{"formula": "alpha-Al2O3", "sg": "#167", "case": "F_i center, charge +1, no free-carrier scattering, averaged over directions", "xc": "HSE06 (partly with r2SCAN force constants) + T-matrix and Boltzmann transport", "remark": "the same calculation in r2SCAN missed its lab check on dopants that give free carriers; the defect's scattering is probably a little low; may not be converged in the phonon mesh", "defect density threshold for 10% suppression of κ_ph at T = 300 K [cm^-3]": 3e+19, "defect density threshold for 50% suppression of κ_ph at T = 300 K [cm^-3]": 4.4e+20}
{"formula": "single-layer SnS2 stacked on polar single-layer Al2Se3 with the α-In2Se3 structure", "case": "1×1 on 1×1 cells, the polar layer strained to fit, the polar layer's dipole towards SnS2, which lies on its fourfold side", "xc": "r2SCAN+rVV10", "remark": "not checked against measurements; rough, as the gap is nearly or fully closed", "valence band maximum of SnS2 relative to that of the polar layer [eV]": -1.946, "E_VBM(SnS2) − E_vac(below the polar layer) [eV]": -8.550, "conduction band offset of SnS2 relative to the polar layer [eV]": -1.851, "SnS2 CBM referenced to the vacuum level on the polar-layer side [eV]": -6.600}
{"formula": "single titanium adatom at an A-type step, with its square microfacet, on Os(0001)", "xc": "RPBE", "remark": "the same calculation in r2SCAN+rVV10 missed its lab check on barriers", "upper-terrace diffusion barrier (hopping) [eV]": 0.378, "E_a for hopping along the step foot [eV]": 0.786, "hopping barrier for interlayer transport down the step, measured from the upper-edge site [eV]": 0.618, "excess energy of the hop-down transition state over the terrace-hop transition state [eV]": 0.516, "step-down diffusion barrier via atomic exchange, relative to the upper-edge site [eV]": 0.931, "ES barrier for descent by exchange, E_saddle(step) − E_saddle(terrace) [eV]": 0.830}
{"formula": "zircon (ZrSiO4)", "case": "F_O–La_Zr pair, in its lowest form at each charge", "xc": "r²SCAN", "remark": "not checked against measurements", "minimum principal component of the elastic dipole tensor for q = 0 (positive = expansive) [eV]": 21.7, "second-largest principal component of the elastic dipole tensor for charge state 0 (positive if the defect expands the lattice) [eV]": 23.7, "maximum eigenvalue of the elastic dipole tensor P_ij for q = 0 (positive = expansive) [eV]": 27.0}
{"formula": "zircon-type HfSiO4", "case": "N_O–Si_Hf pair, charge 0, spin 1/2, about Cs symmetry, nucleus: O with 1 Si at 1.63 Å and 2 Hf at 2.12 to 2.28 Å, 2.92 Å from the atom with the most spin, mean of 2 alike", "xc": "r2SCAN on HSE06 geometries", "remark": "in a test radical the isotropic part was over 25% off the all-electron value", "¹⁷O isotropic hyperfine coupling constant [MHz]": -1.27, "anisotropic part b of the ¹⁷O hyperfine interaction (A∥ = a_iso + 2b) [MHz]": -2.23}
{"formula": "amorphous indium gallium zinc oxide with an atomic ratio of In:Ga:Zn = 1:3:6", "case": "In atom (bonded to 5 O; 3.35 Å from the defect) at interstitial H (charge -1; as H on metal; nearest metals Zn at 1.6 Å, Zn at 1.8 Å, Zn at 2.6 Å, Ga at 2.9 Å and Ga at 3.4 Å)", "xc": "HSE06 on r2SCAN geometries", "remark": "such values missed their lab check, which had only other elements; a learned potential made the glass; usually not the lowest form at this charge; includes a lasting rearrangement of the glass", "¹¹⁵In NQCC (C_Q) [MHz]": 349}
{"formula": "wurtzite GaN", "sg": "P63mc", "case": "B on Ga's site next to a vacancy of Ga, charge -2, C1 symmetry, local vibrational mode: the 5th highest of 5 found about its light atoms, mostly of atoms other than the defect's B, in a phonon gap", "xc": "r²SCAN", "remark": "the defect has a further local mode, which wasn't calculated", "normalized kinetic energy distribution (KED) weight in the mode for a neighboring N atom 1.59 Å away from the defect's B": 0.53, "kinetic energy distribution (KED) fraction for the B atom in the defect": 0.10, "kinetic energy fraction of the mode localized on a Ga atom near the defect": 0.07, "normalized kinetic energy distribution (KED) weight in the mode for a neighboring N atom 1.66 Å away from the defect's B": 0.07}
{"formula": "NH/TiN(111) (1 ML, bulk-continuation N sites)", "case": "surface N atom (bonded to H and 3 Ti, and to Al of the adsorbate; 0.2 Å above the adsorbate-free surface's top heavy atom) beside the adsorbed product of the step N-H* + AlCl3 → N-AlCl2* + HCl, coverage 1.08 per nm²", "xc": "r2SCAN ΔSCF on r2SCAN+rVV10 geometries", "remark": "its lab check passed, but had no case like this; an idealized termination; the product may have lower forms", "N 1s binding energy (referenced to the Fermi level, calibrated to one measured line) [eV]": 397.28, "N 1s CLS relative to the substrate component [eV]": 0.06, "initial-state contribution to the substrate-referenced nitrogen 1s binding-energy shift [eV]": -0.67, "final-state component of the N 1s CLS (referenced to the substrate line) [eV]": 0.73}
{"formula": "beta-Si3N4", "case": "As_N center, 6h N site, charge -2, As relaxed off the site, no free-carrier scattering, 1e20 defects/cm³, averaged over directions", "xc": "r2SCAN + T-matrix and Boltzmann transport", "remark": "this method missed its lab check on dopants that give free carriers; the defect's scattering is probably a little low; may not be converged in the phonon mesh; this method makes the pure crystal's conductivity far too high; a defect's relative effect may be much too large", "lattice thermal conductivity reduction at 300 K [%]": 70}
{"formula": "a shorted capacitor of polar (Pca21) ZrO2 (001) between Mo(110) electrodes", "case": "8 cation planes thick, bcc Mo strained to fit the film, abrupt single-domain model, polarization counted from cubic fluorite, with 1/2 O added and 1/2 H added for each outermost cation at its top interface, polarized toward the top interface", "xc": "PBEsol on r2SCAN+rVV10 geometries", "remark": "the same calculation in HSE06 missed its lab check", "n-type Schottky barrier with polarisation pointing away from the interface [eV]": 1.18, "n-type SBH (polarization into the interface) [eV]": 1.12, "hole Schottky barrier height with polarization pointing away from the interface [eV]": 2.66, "depth of the valence-band maximum below the electrode Fermi level (P toward the interface) [eV]": 2.72}
{"formula": "m-HfO2(-111) chlorinated to 9.2 Cl per nm²", "case": "reaction Hf(NH2)4* → Hf vacancy + Hf(NH2)4(g) at a top Hf atom (originally bonded to 4 O and 3 Cl), 1.31 nm² cell", "xc": "RPBE//r2SCAN+rVV10", "remark": "not checked against measurements; includes the strain of a crowded layer; may include a rearrangement of the surface", "desorption energy of the volatile etch product [eV]": 2.00}
{"formula": "clean Ir(111)", "case": "Al atom (bonded to 3 N, and to Ir of the surface) of intact adsorbed Al(NMe2)3, coverage 0.98 per nm²", "xc": "PBEsol ΔSCF on r2SCAN+rVV10 geometries", "remark": "not checked against measurements", "core-level Al 2p3/2 binding-energy shift (relative to Al bonded to 3 N in gaseous Al(NMe2)3, after adding the adsorbate-free surface's work function) [eV]": -0.51}
{"formula": "chlorine-covered 2×1 silicon (001) surface", "case": "band of the symmetric Si-Cl stretch of Cl bonded to Si (mixed with the Ge-Si stretch of Si bonded to three Cl and Ge; one mode per cell) at the reacting site after the step SiCl2(g) + Cl* → SiCl3* (at a surface Ge atom next to Si), 2.4 nm² cell", "xc": "r2SCAN+rVV10", "remark": "not checked against measurements; the product may have lower forms", "infrared band strength per cell for out-of-plane polarisation [km/mol]": 20}
{"formula": "clean Ti(0001)", "case": "C atom (in C5H7O; bonded to H and 2 C, and to Ti of the surface) of reacted acetylacetone (enol) (split into C5H7O (on Ti), O (on Ti) and H (on Ti)), coverage 0.84 per nm²", "xc": "RPBE ΔSCF on r2SCAN+rVV10 geometries", "remark": "not checked against measurements; other products may be lower", "core-level C 1s binding-energy shift (relative to C bonded to H and 2 C in gaseous Hacac, after adding the adsorbate-free surface's work function) [eV]": -1.81}
{"formula": "Al2O3 on 4H-SiC(0001)", "case": "O atom (bonded to 4 Al at 1.77 to 2.14 Å; 2.0 Å from the defect's centre; 2.6 Å into the amorphous Al2O3 from the interface at the C face (000-1) of 4H-SiC) at an O vacancy (charge 0; 2.1 Å into the amorphous Al2O3 from the interface at the C face (000-1) of 4H-SiC) in a stack", "xc": "HSE06", "remark": "one small model of the interface", "IAO partial charge on O in the ground state [e]": -0.87}
{"formula": "reaction RhCp(CO)2(g) + 25/2 O3(g) → Rh(s) + 5 CO2(g) + 2 CO(g) + 25/2 O2(g) + 5/2 H2O(g)", "xc": "r2SCAN+rVV10//rev-vdW-DF2", "remark": "this method missed its lab check, putting depositions too far uphill", "electronic energy of reaction [eV]": -47.29, "Gibbs free energy of reaction at 200 °C and 1 bar partial pressure of each gas [eV]": -52.92, "Gibbs free energy of reaction at 300 °C and 1 bar partial pressure of each gas [eV]": -54.12, "Gibbs free energy of reaction at 400 °C and 1 bar partial pressure of each gas [eV]": -55.30}
{"formula": "complex of a Si vacancy and 3 added H near the a-SiO2/a-InGaZnO4 interface", "case": "1.8 Å into the amorphous SiO2 from interface 1", "xc": "HSE06", "remark": "one site in one model; shallow levels aren't counted; includes a wider rearrangement of the stack", "most stable defect charge state with the Fermi energy at the amorphous InGaZnO4 valence-band edge [e]": 3, "stable charge state at the CBM of amorphous InGaZnO4 [e]": -1}
{"formula": "oxygen vacancy near the a-La2O3/a-HfO2 interface", "case": "1.3 Å into the amorphous HfO2 from interface 1, at a site bonded to 3 Hf + 1 La", "xc": "HSE06", "remark": "one site in one model; the glass itself may hold the carrier; the defect moves or rebonds away from this site; a lower structure may be missing; this method missed its lab check; includes rebonding", "ΔQ between the relaxed geometries of charge states +2 and 0 [amu^½ Å]": 18.8}
{"formula": "a single Mo adatom on Pt(111) under 1.5% of biaxial compression", "xc": "transition-state theory on r2SCAN+rVV10", "remark": "not checked against measurements; the program warned about an electronic state", "hopping rate per path in the easiest direction at 25 °C [s⁻¹]": 3.7e+09, "hopping rate per path in the easiest direction at 100 °C [s⁻¹]": 1.8e+10, "hopping rate per path in the easiest direction at 250 °C [s⁻¹]": 1.1e+11, "hopping rate per path in the easiest direction at 400 °C [s⁻¹]": 2.8e+11}
{"formula": "WC", "sg": "P-6m2", "case": "free-standing 0.71 nm thick (0001) film, 5 atomic layers, both faces W-terminated, with 6.8 O atoms/nm² adsorbed in an ordered layer on the top face", "xc": "RPBE on rescaled r2SCAN geometries", "Fermi-level DOS normalized per conductor atom [states/(eV atom)]": 0.270}
{"formula": "single Y impurity atom in glassy SiOₓ with x = 1.5", "case": "Fermi level at mid-gap", "xc": "r2SCAN+rVV10 on r2SCAN geometries", "remark": "not checked against measurements; the glass is a bond-switching model", "charge state with the lowest formation energy [e]": 1}
{"formula": "adsorbed HCOOH on Ru(10-15) (cyclopentadienyl precoverage 1.8 nm⁻²)", "case": "1.69 nm² cell", "xc": "optB88-vdW//rev-vdW-DF2", "remark": "the same calculation in rev-vdW-DF2 missed its lab check on clean surfaces", "adsorbate binding energy (negative = attractive) [eV]": -1.22}
{"formula": "P substituting for Si at the Σ9 (221)[1-10] symmetric tilt grain boundary of fluorite CoSi2", "case": "0.79 solute atoms per nm²", "xc": "r²SCAN", "remark": "not checked against measurements", "energy of segregation from the same kind of site in bulk CoSi2 to the most stable site (negative if bound) [eV]": -0.34}
{"formula": "hydroxylated m-ZrO2(-111) at a bridging OH coverage of 4.5 nm⁻²", "case": "C atom (bonded to 3 H and C; one of 3 alike) of intact adsorbed dicobalt hexacarbonyl tert-butylacetylene, coverage 0.75 per nm²", "xc": "r2SCAN ΔSCF on r2SCAN+rVV10 geometries", "remark": "its lab check passed, but had no case like this; at best metastable, as a reacted form is lower; less sure, as electrons probably drifted into a level that the hole pulls down", "C 1s core-level binding energy (CLBE, from the surface's pre-adsorption vacuum level, aligned to one measured peak) [eV]": 289.70}
{"formula": "rearranged model of OH-containing a-SiO2 with HCl adsorbed at an areal density of 0.7 nm⁻²", "case": "reaction HCl(g) → HCl(surface, split or whole), 1.45 nm² cell", "xc": "rev-vdW-DF2//r2SCAN+rVV10", "remark": "not checked against measurements; a rebuilt layer, which a real surface needn't reach; one patch of a glass that a learned potential made", "mean reaction energy between zero coverage and this coverage [eV]": -0.62}
{"formula": "wurtzite AlN", "sg": "P63mc", "case": "C on N's site next to Ca on Al's site, charge -1, spin 1/2, about C3v symmetry, nucleus: Al with 4 N at 1.90 to 1.93 Å, 2.67 Å from the atom with the most spin", "xc": "HSE06", "remark": "the isotropic part lacks core polarization", "²⁷Al principal hyperfine constant A_ii (smallest in magnitude) [MHz]": -10.4, "principal ²⁷Al hyperfine coupling of second-largest magnitude [MHz]": -13.5, "principal ²⁷Al hyperfine coupling of largest magnitude [MHz]": -13.5}
{"formula": "polar orthorhombic (Pca21) Hf0.5Zr0.5O2 with Al on 12.5% of the cation sites and compensating vacancies on 3.12% of the O sites", "case": "clamped to the polar phase's (001) plane at 0% biaxial strain, in its own lowest orientation, one quasi-random Hf14Zr14Al4O62 cell", "xc": "r2SCAN+rVV10", "remark": "the best-oriented polar phase is strongly distorted", "volume per cation site [Å³]": 32.86, "σ_in-plane, mean (+ tensile, − compressive) [GPa]": 0.2}
{"formula": "tetragonal rutile SnO2", "case": "Hg_Sn center, charge +1, spin 1/2, about C2h symmetry, nucleus: O with 1 Hg at 2.05 Å and 2 Sn at 2.09 to 2.13 Å, 2.65 Å from the atom with the most spin, mean of 2 alike", "xc": "r2SCAN on HSE06 geometries", "remark": "the sign means little, as η is near 1", "¹⁷O quadrupole coupling constant [MHz]": -10.3}
{"formula": "amorphous indium gallium zinc oxide with an atomic ratio of In:Ga:Zn = 2:3:1", "case": "O atom (bonded to 2 In and 1 Ga; 2.92 Å from the defect) at an O vacancy (charge 0; the missing O was bonded to 1 In, 2 Ga and 1 Zn; nearest metals In at 1.6 Å, Ga at 1.7 Å, Ga at 2.3 Å, Zn at 2.8 Å and Ga at 3.4 Å)", "xc": "r²SCAN", "remark": "not checked against measurements; a learned potential made the glass; with the core hole its sign may differ", "initial-state chemical shift of the O 1s binding energy from its mean in the defect-free film [eV]": -0.68, "initial-state O 1s core-level shift (CLS) from the same atom's binding energy in the pristine structure [eV]": -0.22}
{"formula": "β-Ga₂O₃", "case": "Tc incorporated on the Ga sublattice, charge +1, spin 3/2, on the Ga site with 6 O at a mean 2.00 Å, about Cs symmetry, nucleus: Ga with 4 O at 1.82 to 1.89 Å, 3.36 Å from the atom with the most spin", "xc": "HSE06", "remark": "the isotropic part lacks core polarization", "principal value of A(⁶⁹Ga) closest to zero [MHz]": 11.3, "middle principal value of A(⁶⁹Ga) by magnitude [MHz]": 11.3, "largest-magnitude principal value of the ⁶⁹Ga hyperfine tensor [MHz]": 14.5}
{"formula": "bare Cu(110)", "case": "ordered monolayer of the phosphonic acid C10H6F17O3P (R-PO(OH)2 → RPO3H* + ½ H2, R = 1H,1H,2H,2H-perfluorodecyl), 3.72 molecules per nm², 2 per cell", "xc": "BEEF-vdW on rev-vdW-DF2 geometries", "remark": "this kind of calculation missed its lab check; such changes were mostly too negative; a thicker slab binds a little more weakly", "ΔΦ [eV]": 1.13}
{"formula": "clean MgO(100)", "case": "ordered monolayer of the phosphonic acid C12H27O3P (R-PO(OH)2 → RPO3H* + H*, R = dodecyl, H* on a surface anion), 4.55 molecules per nm², 2 per cell", "xc": "rev-vdW-DF2", "remark": "this kind of calculation missed its lab check; protons moved, so the layer isn't quite the equation's product; the molecules pull a cation off the surface, and may etch it", "adlayer thickness from the outermost atom of the uncoated surface to that of the adsorbates, disregarding hydrogen [Å]": 15.3}